First-principles data

| Compound | Space group | System | Method | Remark | Result |
|---|---|---|---|---|---|
| magnesium zinc hafnium oxide MgZnHf2O6 | R3 | - | DFT-PBE | - | lattice parameter a 5.325 Å; c 14.44 Å; crystallographic density D_x 7.624 g cm⁻³; average nearest-neighbour interatomic distance 2.037 Å |
| tantalum vanadium sulfide TaVS5 | I4mm | at 3 GPa | DFT-PBEsol | - | average DOS within approximately ±0.2 eV of the Fermi level 0.533 states/eV per atom |
| Ru2Co2PtAl5 | P4mm | - | MACE-MPA-0 (machine-learned potential) | without LO-TO splitting | top zone-centre optical mode 357 cm-1 |
| Hf4C3N | R-3m | +1% biaxial strain in the (0001) plane, other dimensions held | AM05 | - | calculated VBM–CBM gap 0.00 eV |
| HZO | R-3m | at 1.5 GPa | SCAN | - | m_h* (harmonic average over directions) 0.706 mₑ |
| NaHTa2O6 | R3 | - | DFT-PBE | doubtful | m_h* (harmonic average over directions) 2.815 mₑ |
| cesium silver bismuth bromide double perovskite | - | -2.4% biaxial strain parallel to (001) | DFT-PBEsol | - | crystallographic density D_x 5.192 g cm⁻³; average nearest-neighbour interatomic distance 2.951 Å; smallest first-neighbour distance of cesium 3.860 Å; maximum first-shell Cs–neighbour separation r_max 3.947 Å; strain perpendicular to the (001) plane 1.877 % |
| CaCu5-type SrCu5 | P6/mmm | - | LDA (VWN) | - | average DOS within approximately ±0.2 eV of the Fermi level 0.489 states/eV per atom |
| Sc2O3 | R3m | -1.2% uniaxial strain along [11-20] | DFT (r2SCAN) | - | m_h* (harmonic average over directions) 0.996 mₑ |
| Sn4Ge7Si | P3m1 | -1.6% biaxial strain parallel to (0001) | DFT-PBE | - | average DOS within approximately ±0.4 eV of the Fermi level 0.143 states/eV per atom |
| TiTaVSi6 | P2 | -1% biaxial strain in the (001) plane | DFT (r2SCAN) | - | atomic volume 13.4 A^3/atom |
| Zn7S5Se2 | R3m | - | DFT-PBE | - | m_h* (harmonic average over directions) 0.387 mₑ |
| intermetallic Fe3Co2Ni | P4/mmm | -2.4% biaxial strain parallel to (001) | DFT-PBEsol | - | lattice parameter a 2.780 Å; c 8.580 Å; crystallographic density D_x 8.614 g cm⁻³; average nearest-neighbour interatomic distance 2.427 Å; smallest first-neighbour distance of cobalt 2.424 Å; strain perpendicular to the (001) plane 4.667 % |
| indium aluminum antimonide InAlSb2 | P3m1 | -1% biaxial strain parallel to (0001) | DFT-PBEsol | - | strain perpendicular to the (0001) plane 0.599 % |
| lithium rhodium mercury silicide Li4Rh2HgSi | R3m | - | PET-OMAD-S (machine-learned potential) | without LO-TO splitting | top zone-centre optical mode 454 cm-1 |
| strontium zirconium titanium oxide Sr4ZrTi3O12 | Pmmm | - | DFT (r2SCAN) | - | maximum first-shell Zr–neighbour separation r_max 2.075 Å |